Computed values

With r2SCAN meta-GGA, we obtain for Na4CaMoO6 [Fddd] a mass density of 3.74 g cm⁻³, an energy above the lowest-energy combination of other phases of 24 meV atom⁻¹ and a cohesive energy per atom of 4.65 eV atom⁻¹.